Computed values

When Hf3TaBi2As2 [P3m1] is calculated with MS0, the formation energy is -0.46 eV/atom.
When CdCeCu2 [P6_3/mmc] is calculated with MACE-MPA-0 (machine-learned potential), the formation energy is -0.14 eV/atom.
When BaSrCaFeO6 [P4_2/mmc] is calculated with DFT (r2SCAN) (remark: doubtful: it includes the strain energy of another functional's geometry), the formation energy is -2.38 eV/atom.
When alpha-ThSi2-type lanthanum disilicide is calculated with hybrid DFT (HSE06), the formation energy is -0.71 eV/atom. In the lab, it shows a formation enthalpy of -183 kJ/mol (298 K).